Calculated properties

optB88-vdW//rev-vdW-DF2 predicts that the reaction Ru(dmbd)(CO)3* → Ru(CH3C(CH)C(CH2)CH3)(CO)3* + H* on Ru(10-15) (dmbd: 2,3-dimethylbutadiene) (remark: this method puts whole depositions too far uphill) has a reaction energy with each species adsorbed separately of -0.64 eV.
rev-vdW-DF2 predicts that decomposition of Si$_{3}$H$_{8}$* to SiH$_{3}$SiHSiH$_{3}$* + H* on Ru/Si-terminated RuSi(110) in the CsCl structure type, preloaded with 14.4 Si/nm² (0.97 nm² surface supercell) (remark: not checked against measurements; the surface itself rearranges) has a reaction energy with each species adsorbed separately of -0.52 eV.
optB88-vdW//rev-vdW-DF2 predicts that the reaction Al(hfac)* → Al* + hfac* on Cu(111) (hfac: hexafluoroacetylacetonate) (remark: this method puts whole depositions too far uphill) has a reaction energy with each species adsorbed separately of 2.09 eV.
RPBE//rev-vdW-DF2 gives the reaction Cu(P(CH3)3)(acac)* → Cu(P(CH3)3)* + acac* on Al-terminated θ-CuAl2(001) precovered with 10.9 Al per nm² (1.83 nm² cell, acac: acetylacetonate) (remark: this method puts whole depositions too far uphill; the surface itself rearranges; an adsorbed state may be short-lived; it may split as it lands; the layer rearranges into a higher form than its reference, and a lower one may exist) a reaction energy with each species adsorbed separately of -1.33 eV.
RPBE//rev-vdW-DF2 gives the surface reaction Al(CH$_{3}$)$_{3}$Cl(ads) + NiCl(ads) → Al(CH$_{3}$)$_{2}$Cl(ads) + Ni(CH$_{3}$)Cl(ads) on Al-terminated Ni$_{2}$Al$_{3}$(10$\bar{1}$1) (remark: this method puts whole depositions too far uphill) a reaction energy with each species adsorbed separately of -0.30 eV.
optB88-vdW//rev-vdW-DF2 gives the bond scission of adsorbed NHNH that gives NHN* and H* on rhodium (100) (remark: not checked against measurements) a reaction energy with each species adsorbed separately of 0.13 eV.
r2SCAN+rVV10//rev-vdW-DF2 gives the reaction Al(N(CH3)2)3* + ZrCp2Cl2* → Al(N(CH3)2)3Cl* + ZrCp2Cl* on Al-terminated D023-ZrAl3(110) (remark: this method puts whole depositions too far uphill) a reaction energy with each species adsorbed separately of -0.09 eV.
r2SCAN+rVV10//rev-vdW-DF2 predicts that Ru(CH$_{3}$CH(CH$_{2}$)CH$_{3}$)Cl(CO)$_{3}$* → Ru(CH$_{3}$C(CH$_{2}$)CH$_{3}$)Cl(CO)$_{3}$* + H* on the Al/Ru-terminated RuAl(110) surface (remark: this method puts whole depositions too far uphill; a ligand is bound by another atom than usual; the slab's lower magnetic state isn't used) has a reaction energy with each species adsorbed separately of -0.65 eV.
RPBE//rev-vdW-DF2 predicts that the reaction CH2CHCCCHCHC* + O* → CHCHCCCHCHC* + OH* on Ir(100) (remark: not checked against measurements) has a reaction energy with each species adsorbed separately of -0.27 eV.
HSE06-D3(BJ)//r2SCAN+rVV10 predicts that the etch step (*O)SiF3 + HF(g) + NH3(g) → *OH + NH3(g) + SiF4(g) (HF breaking the last Si-O back bond, with NH3 as the proton's relay; once the site has reacted with 1 HF) on hydroxylated α-quartz SiO$_{2}$(0001) surface with a geminal silanol density of 9.7 OH/nm² (surface unit cell of 1.44 nm²) (remark: not checked against measurements) has an E$_{rxn}$, isolated reactants to isolated products of -0.24 eV, an energy of the adsorbed product state with respect to the separated reactants of -1.32 eV and an E$_{des}$ of both gaseous products of 1.08 eV.
r2SCAN+rVV10//rev-vdW-DF2 gives W(C$_{2}$H$_{4}$)Br* → WBr* + C$_{2}$H$_{4}$* on W(110) (remark: this method puts whole depositions too far uphill) a reaction energy with each species adsorbed separately of 0.30 eV.
optB88-vdW//rev-vdW-DF2 gives SiH$_{3}$CH$_{3}$* → CH$_{3}$* + SiH$_{3}$* over NiSi(111) terminated by Ni and Si, PF$_{3}$ precoverage 2.6 nm⁻² (1.16 nm² surface supercell) (remark: not checked against measurements) a reaction energy with each species adsorbed separately of -1.28 eV.
optB88-vdW//rev-vdW-DF2 predicts that the splitting of adsorbed SiIN(C(CH$_{3}$)(NCH$_{3}$))(CH$_{3}$) into surface-bound SiI and N,N'-dimethylacetamidinate fragments on the CoSi$_{2}$(110) face terminated by both cobalt and silicon (Me-amd: N,N'-dimethylacetamidinate) (remark: not checked against measurements) has a reaction energy with each species adsorbed separately of -0.41 eV.
r2SCAN on r2SCAN+rVV10 geometries predicts that the reaction Si-Si + HCl → Si-Cl + H-Si of one molecule with one Si-Si bond in hydrogenated amorphous silicon, with 10% H (modelled as H12Si108) (mean over 3 typical bonds) (remark: the same calculation in r2SCAN+rVV10 missed its lab check on reaction energies; a learned potential made the glass; some cells of the glass have a lower form; many such bonds gave no path; at some sites the attacked bond doesn't fully break) has a product-state energy with the free molecule plus empty glass as the zero of energy (negative = more stable) of 0.69 eV.
rev-vdW-DF2 gives the NH$_{2}$ + O → NH + OH reaction with all species adsorbed on Hf/N-terminated HfN(100) (remark: not checked against measurements) a reaction energy with each species adsorbed separately of 0.45 eV.
rev-vdW-DF2//r2SCAN+rVV10 predicts that the etch step (*Ge)GeCl3 + *Si-Cl → *Ge-*Si + GeCl4(g), where the two that stay were already bonded before the step (GeCl4 leaving, with a neighbour's Cl; once the site has reacted with 2 HCl) on (100)-oriented Si$_{0.5}$Ge$_{0.5}$ with a 2×1 surface whose dimer atoms each carry one Cl (reactant geometry at the Ge center: r(Ge-Cl) = 2.15, 2.15, 2.16 Å, r(Ge-Ge) = 2.49 Å, the 2.49 Å bond dissociates, in-plane cell area 1.22 nm²) (remark: not checked against measurements; includes the strain of a crowded layer; one random arrangement of the alloy) has a reaction energy (to the separated products, at the best site found) of 1.51 eV.
r2SCAN+rVV10 predicts that the reaction Sn-O + NH3 → Sn-NH2 + H-O of one molecule with one Sn-O bond in amorphous SnO2 (at one 2.07 Å bond picked as typical, with the attacked Sn bonded to 5 O, and the leaving O to 3 Sn at angles of 113° and 128° to the bond) (remark: this method missed its lab check on reaction energies; a learned potential made the glass; other bonds change too; the search is unsure in glasses with a metal; the attacked bond doesn't fully break; includes a lasting rearrangement of the glass) has a product-state energy with the free molecule plus empty glass as the zero of energy (negative = more stable) of 1.87 eV.
r2SCAN+rVV10 predicts that the reaction H* + H* → H2(g) (recombinative desorption) at two bonded surface atoms (In-H and As-H) on otherwise adsorbate-free InAs(110) surface (surface cell area 1.57 nm²) (remark: not checked against measurements) has an energy change of reaction, final state = separated products of -0.07 eV, an energy of reaction to the adsorbed products (desorption not included) of -0.15 eV and an E$_{des}$ of the gaseous product of 0.08 eV.
optB88-vdW//rev-vdW-DF2 predicts that the reaction ScI* + H* → Sc* + HI* on Sc/Si-terminated ScSi(010) (axes c < a < b) (remark: this method puts whole depositions too far uphill) has a reaction energy with each species adsorbed separately of 2.87 eV.
r2SCAN+rVV10//rev-vdW-DF2 predicts that the reaction N2H4* + Br* → NH2NH* + HBr* on Mo(321) precovered with 6.3 Br per nm² (1.11 nm² cell) (remark: not checked against measurements) has a reaction energy with each species adsorbed separately of 1.35 eV.
r2SCAN+rVV10//rev-vdW-DF2 gives the reaction SiH4* + Cl* → SiH3* + HCl* on Ni-terminated δ-Ni2Si(100) (axes b < a < c) precovered with 5.7 Cl per nm² (1.05 nm² cell) (remark: not checked against measurements; an adsorbed state may be short-lived) a reaction energy with each species adsorbed separately of 0.40 eV.
optB88-vdW//rev-vdW-DF2 gives MoO$_{2}$Br* dissociation to MoO$_{2}$* and Br* on Mo/Si-terminated t-MoSi$_{2}$(110) (remark: this method puts whole depositions too far uphill) a reaction energy with each species adsorbed separately of 0.06 eV.
HSE06-D3(BJ)//r2SCAN+rVV10 predicts that the etch step *OH + *OH → *O + H2O(g) (H2O forming from OH and a neighbouring OH; once the site has reacted with 2 HCl) on bare β-Ga2O3(010) (1.37 nm² cell) (remark: not checked against measurements; other bonds change too; the initial surface may have a lower form; the surface is metastable, as it has a lower form) has a reaction energy (to the separated products, at the best site found) of 2.27 eV.
rev-vdW-DF2 predicts that the surface reaction Mo((CH$_{3}$)$_{3}$CN)2(NH$_{2}$)* → Mo((CH$_{3}$)$_{3}$CN)2* + NH$_{2}$* on β-Mo$_{2}$N(001) with mixed Mo/N termination (remark: this method puts whole depositions too far uphill; the program warned about an electronic state) has a reaction energy with each species adsorbed separately of -0.19 eV.